{"compound": "AgSbTe", "space_group": "C2/m", "method": "r2SCAN+rVV10", "electrons per atom (filled shells, Te 5s)": 1.9, "band centre from the Fermi level (filled shells, Te 5s) [eV]": -11.58, "electrons per atom (filled shells, Te 5p)": 4.3, "band centre from the Fermi level (filled shells, Te 5p) [eV]": -3.13}
{"compound": "BaTe₃Zr", "space_group": "Pnma", "method": "r2SCAN+rVV10", "mean electron effective mass [m_e]": 0.57}
{"compound": "Y3AmV4O16", "space_group": "C222", "method": "r²SCAN", "volume [Å³/atom]": 13.5}
{"compound": "caesium hexafluorocobaltate(IV) (Cs₂CoF₆)", "space_group": "Fm3̄m", "method": "r2SCAN+U shifted to the HSE06 gap", "onset of direct absorption at 10 per μm [eV]": 4.88, "direct absorption at 589 nm [per μm]": 0.00, "efficiency of an ideal solar cell 0.5 μm thick by direct absorption [%]": 0.0}
{"compound": "K₂O₇Pa₂Sr", "space_group": "I4/mmm", "method": "HSE06", "calculated least direct gap [eV]": 5.17, "calculated band gap with spin-orbit coupling [eV]": 4.65, "calculated least direct gap with spin-orbit coupling [eV]": 4.70}
{"compound": "AlCa₂Ru₂", "space_group": "Immm", "method": "r²SCAN", "bulk modulus [GPa]": 86}
{"compound": "As₂CsGaZn", "space_group": "C2/m", "method": "r2SCAN+rVV10", "electron mass (along b) [m_e]": 0.15, "electron mass (along a) [m_e]": 0.33, "electron mass (normal to the ab plane) [m_e]": 1.7}
{"compound": "MoNi₄Pd₂", "space_group": "P1", "method": "r²SCAN", "net magnetic moment [μB/atom]": 0.14}